DFT results

formula  symmetry  system  experiment  theory  remark  result
Ti2Mo2Ru  I4/mmm  -  -  DFT-r2SCAN  -  cell length a 3.107 Å; cell parameter along the c axis 15.71 Å
La2ScRh4Ge3  #21  point defect Bi_Ge (8-fold site), 1 out of 9  -  DFT-r2SCAN  -  cell length a 5.961 Å; b lattice parameter 5.958 Å; cell parameter along the c axis 10.98 Å; mean distance between the dopant and its 8 nearest neighbours 2.918 Å; volumetric strain based on volume per atom 2.019 %
Pd2CuSn4  #12  -  -  DFT-r2SCAN  doubtful: the k-mesh, or the interpolation on it, may be too coarse  cell length a 7.434 Å; b lattice parameter 4.308 Å
cadmium ferrite  #141  -  -  DFT-r2SCAN  -  cell length a 6.120 Å; cell parameter along the c axis 8.820 Å
BaZnPb  #63  -  -  DFT-PBEsol  -  cell length a 4.772 Å; b lattice parameter 8.262 Å; cell parameter along the c axis 9.650 Å; mass per unit volume 7.157 g/cc; average nearest-neighbor distance ⟨d_NN⟩ 3.055 Å; avg. distance from Zn to its 3 NNs 2.754 Å
Ti6Ga2C  P-62m  Ta substituting for Ti (14-fold site), 1 in 18  -  DFT-r2SCAN  -  cell length a 6.938 Å; cell parameter along the c axis 3.192 Å; mean distance between the dopant and its 2 nearest neighbours 2.287 Å; volumetric strain based on volume per atom 0.338 %
Ag2HgSe2  #2  -  -  DFT-r2SCAN  -  cell length a 4.413 Å; b lattice parameter 4.416 Å; cell parameter along the c axis 6.735 Å
WMo2VSe8  #156  point defect Bi_Mo (site 2 of 2), 1 out of 6  -  r²SCAN+rVV10  -  cell length a 3.377 Å; cell parameter along the c axis 25.93 Å; mean distance between the dopant and its 6 nearest neighbours 2.814 Å; volumetric strain based on volume per atom 3.486 %
Sc6PtSe5  #12  -  -  DFT-r2SCAN  -  cell length a 6.740 Å; b lattice parameter 11.67 Å; cell parameter along the c axis 6.734 Å; mass per unit volume 5.718 g/cc; average nearest-neighbor distance ⟨d_NN⟩ 2.668 Å; angle between the a and c axes of the conventional cell 109.5 deg
Pd6InSb  #187  -  -  DFT-r2SCAN  -  cell length a 5.678 Å; cell parameter along the c axis 4.599 Å
HfTaCN  P3m1  -  -  DFT-r2SCAN  -  cell length a 3.109 Å; cell parameter along the c axis 5.438 Å
VIr3  Pm-3m  Mg substituting for V, 25% Mg  -  DFT-r2SCAN  -  cell length a 3.822 Å; mean distance between the dopant and its 12 nearest neighbours 2.741 Å; volumetric strain based on volume per atom 0.985 %
Rh5Ge7  #107  -  -  DFT-r2SCAN  -  cell length a 8.004 Å; cell parameter along the c axis 6.069 Å
FeAg2CuO4  #10  -  -  DFT-r2SCAN  doubtful  cell length a 5.401 Å; b lattice parameter 2.876 Å; cell parameter along the c axis 6.452 Å
Zr3V3C  #227  point defect Si_C, 1 out of 4  -  DFT-r2SCAN  -  cell length a 12.38 Å; mean distance between the dopant and its 6 nearest neighbours 2.568 Å; volumetric strain based on volume per atom 4.158 %
HfZrSi2C4  #156  -  -  DFT-r2SCAN  -  cell length a 3.327 Å; cell parameter along the c axis 11.03 Å; mass per unit volume 5.873 g/cc; average nearest-neighbor distance ⟨d_NN⟩ 1.977 Å; avg. distance from Zr to its 4 NNs 2.136 Å
PdAu2Sn2  #15  -  -  DFT-r2SCAN  -  cell length a 9.056 Å; b lattice parameter 6.732 Å; cell parameter along the c axis 6.990 Å
Ba3Zr2TaO9  #164  point defect F_O (next to 2 Zr), 1 out of 18  -  DFT-r2SCAN  -  cell length a 5.902 Å; cell parameter along the c axis 7.240 Å; mean distance between the dopant and its 2 nearest neighbours 2.247 Å; volumetric strain based on volume per atom 0.656 %
HfZrTa2Ge2  #107  -  -  DFT-r2SCAN  -  cell length a 3.863 Å; cell parameter along the c axis 14.82 Å
4H-niobium diselenide  -  -  a = 3.44, c = 25.24 Å (4Ha)  r²SCAN+D3(BJ)  -  cell length a 3.459 Å; cell parameter along the c axis 25.34 Å
V2NAs  #194  -  -  DFT-r2SCAN  -  cell length a 3.080 Å; cell parameter along the c axis 11.32 Å
Ga2Al3O8  #12  -  -  DFT-r2SCAN  -  cell length a 9.745 Å; b lattice parameter 5.712 Å; cell parameter along the c axis 4.898 Å; mass per unit volume 4.569 g/cc; average nearest-neighbor distance ⟨d_NN⟩ 1.859 Å; angle between the a and c axes of the conventional cell 111.7 deg
zirconium molybdate  #164  -  -  r²SCAN+D3(BJ)  -  cell length a 5.911 Å; cell parameter along the c axis 5.680 Å
SrCuSF  #129  point defect P_S, 1 out of 8  -  DFT-r2SCAN  -  cell length a 3.938 Å; cell parameter along the c axis 8.710 Å; mean distance between the dopant and its 4 nearest neighbours 2.304 Å; volumetric strain based on volume per atom 0.692 %